Computed values

* Sn2Se3 (R-3c), (0001) surface, 13.0 Å film: r²SCAN mean distance to the closest neighbouring atom 2.743 Å, z$_{max}$ − z$_{min}$ of the slab's atomic positions 11.95 Å, separation of the closest pair of atoms 2.725 Å
* corundum-type indium(III) sulfide (10$\bar{1}$0), film 5.7 angstroms in thickness: HSE06 mean distance to the closest neighbouring atom 2.420 Å, z$_{max}$ − z$_{min}$ of the slab's atomic positions 6.148 Å, separation of the closest pair of atoms 2.379 Å
* SnZnYb (11$\bar{2}$0) (P6$_3$mc), film 9.2 angstroms in thickness: r²SCAN mean distance to the closest neighbouring atom 2.803 Å, z$_{max}$ − z$_{min}$ of the slab's atomic positions 7.205 Å, separation of the closest pair of atoms 2.711 Å
* SnMnTl$_2$Cl$_6$ (11$\bar{2}$0) (R$\bar{3}$), film 11.1 angstroms in thickness: PBEsol (remark: not the ground state) mean distance to the closest neighbouring atom 2.595 Å, z$_{max}$ − z$_{min}$ of the slab's atomic positions 10.18 Å, separation of the closest pair of atoms 2.335 Å
* SrCaMgAsSb (Cmc21), (110) surface, 8.7 Å film: HSE06 mean distance to the closest neighbouring atom 2.752 Å, z$_{max}$ − z$_{min}$ of the slab's atomic positions 7.840 Å, separation of the closest pair of atoms 2.559 Å
* AuCaSb (11$\bar{2}$0) (P6$_3$mc), film 4.6 angstroms in thickness: PBEsol mean distance to the closest neighbouring atom 2.767 Å, z$_{max}$ − z$_{min}$ of the slab's atomic positions 2.683 Å, separation of the closest pair of atoms 2.765 Å
* InAuTe$_2$ (Pccm), freestanding sheet, thickness of 4 layers: HSE06+D3 mean distance to the closest neighbouring atom 2.640 Å, z$_{max}$ − z$_{min}$ of the atomic positions 18.59 Å, avg. interlayer spacing 5.152 Å
* MgS$_2$ (11$\bar{2}$0) (R$\bar{3}$m), film 7.9 angstroms in thickness: r²SCAN mean distance to the closest neighbouring atom 2.225 Å, z$_{max}$ − z$_{min}$ of the slab's atomic positions 6.093 Å, separation of the closest pair of atoms 2.073 Å
* Co$_2$GdB$_2$ (101) (I4/mmm), film 9.9 angstroms in thickness: PBEsol mean distance to the closest neighbouring atom 2.120 Å, z$_{max}$ − z$_{min}$ of the slab's atomic positions 8.596 Å, separation of the closest pair of atoms 1.893 Å
* BaSiF6 (Fm-3m), (110) surface, 12.1 Å film: HSE06 mean distance to the closest neighbouring atom 1.791 Å, z$_{max}$ − z$_{min}$ of the slab's atomic positions 11.38 Å, separation of the closest pair of atoms 1.626 Å
* ordered PtS$_{1.5}$Se$_{0.5}$ (P2$_1$/m), freestanding sheet, thickness 1 layer: HSE06+D3 mean distance to the closest neighbouring atom 2.389 Å, z$_{max}$ − z$_{min}$ of the atomic positions 2.904 Å, a 3.549 Å, unit-cell edge length b 12.29 Å
* SnFe$_3$ (10$\bar{1}$0) (P6$_3$/mmc), film 13.9 angstroms in thickness: PBEsol mean distance to the closest neighbouring atom 2.466 Å, z$_{max}$ − z$_{min}$ of the slab's atomic positions 12.57 Å, separation of the closest pair of atoms 2.343 Å
* PtIr$_2$Ti$_3$, (101) slab, thickness ≈ 11 Å, indexed as {301} in the underlying tetragonal cell, Ni substituted for the outermost Ir: PBEsol mean distance to the closest neighbouring atom 2.574 Å, z$_{max}$ − z$_{min}$ of the atomic positions 9.750 Å, first-neighbor distance from a substitutional site to the film's host atoms 2.442 Å
* MoNi3 (Pmmn), (001) surface, 4.4 Å film: r²SCAN mean distance to the closest neighbouring atom 2.406 Å, z$_{max}$ − z$_{min}$ of the slab's atomic positions 2.755 Å, separation of the closest pair of atoms 2.383 Å
* marcasite-type osmium ditelluride (100), film 5.3 angstroms in thickness: r²SCAN mean distance to the closest neighbouring atom 2.541 Å, z$_{max}$ − z$_{min}$ of the slab's atomic positions 5.083 Å, separation of the closest pair of atoms 2.540 Å
* HfBaP$_2$ (11$\bar{2}$0) (R$\bar{3}$m), film 5.8 angstroms in thickness: r²SCAN mean distance to the closest neighbouring atom 2.705 Å, z$_{max}$ − z$_{min}$ of the slab's atomic positions 4.698 Å, separation of the closest pair of atoms 2.497 Å